DFT results

compound, symmetry, case, functional, remark, result
ScAgGe, P-62m, -, r²SCAN, -, mean on-site force constant Φii of Sc 95 N/m; mean on-site force constant Φii of Ag 91 N/m; mean on-site force constant Φii of Ge 131 N/m
AgP3Se6, C2, conduction-band electrons, HSE06 + SOC, -, thermoelectric power at room temperature and a carrier density of 1e+18 cm⁻³ -465 μV K⁻¹; thermoelectric power at room temperature and a carrier density of 1e+19 cm⁻³ -275 μV K⁻¹; thermoelectric power at room temperature and a carrier density of 1e+20 cm⁻³ -124 μV K⁻¹; thermoelectric power at room temperature and a carrier density of 1e+21 cm⁻³ -44 μV K⁻¹
Ba2CaAg2S4, C2/m, at a temperature of 300 K, r2SCAN+rVV10, -, median MFP of heat-carrying phonons 22 nm; median group velocity of heat-carrying phonons 2.1 km/s; median relaxation time of heat-carrying phonons 10 ps
tantalum oxytrifluoride (TaOF3), Cmcm, -, r2SCAN+rVV10 and r2SCAN, -, frequency of the strongest IR mode 679 1/cm; integrated intensity of the strongest infrared absorption band 1515 km/mol; IR intensity summed over all modes 4430 km/mol; highest longitudinal-optic (LO) polar mode frequency 1060 1/cm
full-Heusler Ni2HfSn, Fm-3m, -, r²SCAN, -, vibrational Helmholtz free energy at 50 K 23 meV per atom; vibrational Helmholtz free energy at 100 K 18 meV per atom; vibrational Helmholtz free energy at 200 K -6 meV per atom; vibrational Helmholtz free energy at 298 K -41 meV per atom; vibrational Helmholtz free energy at 600 K -193 meV per atom; vibrational Helmholtz free energy at 1000 K -455 meV per atom
NaSrAs, P-62m, -, r2SCAN + SOC, -, thermoelectric power of the undoped crystal at 900 K with density-of-states scattering -799 μV K⁻¹
Li4NCl, R-3m, electrons, HSE06 + SOC, -, thermoelectric power at 600 K and a carrier density of 1e+18 cm⁻³ -576 μV K⁻¹; thermoelectric power at 600 K and a carrier density of 1e+19 cm⁻³ -379 μV K⁻¹; thermoelectric power at 600 K and a carrier density of 1e+20 cm⁻³ -192 μV K⁻¹; thermoelectric power at 600 K and a carrier density of 1e+21 cm⁻³ -65 μV K⁻¹
HoIrSn, P-62m, -, r²SCAN, -, "electron-phonon coupling parameter λep 0.72; relative contribution of the three lowest phonon branches to λ 33 %; critical temperature for superconductivity with the 4f electrons treated as nonmagnetic 2.9 K; anisotropic superconducting Tc neglecting 4f magnetic moments 3.7 K; Tc (McMillan, no 4f moments) 3.2 K; superconducting Tc^AD with 4f magnetism ignored 3.4 K"
Hf7TiO16, P-1, at a temperature of 600 K, r²SCAN, -, phonon frequency at 50% of cumulative κ_lat (grain size 100 nm) 69 1/cm; phonon frequency at 90% of cumulative κ_lat (grain size 100 nm) 351 1/cm
IrSF, R3m, at 300 K, r2SCAN+rVV10, -, cubic force at classical thermal amplitudes (% of harmonic) 14; 4ph percentage of the scattering rate of heat-carrying modes 6; percentage contribution of tunneling to thermal conductivity 0.00
Ba2(HF)3(AsF6)(BF4)2F, P63/mmc, -, r²SCAN, has imaginary modes; without LO-TO splitting, highest Γ-point phonon frequency 2941 1/cm
La3BiO3, C2/m, -, r²SCAN, -, highest phonon frequency ω_max 511 1/cm; highest longitudinal-optic mode frequency at the Brillouin zone centre 509 1/cm; average phonon frequency 197 1/cm; TD derived from the average phonon frequency 378 K; maximum phonon gap 0 1/cm; zero-point energy (ZPE) 36.7 meV per atom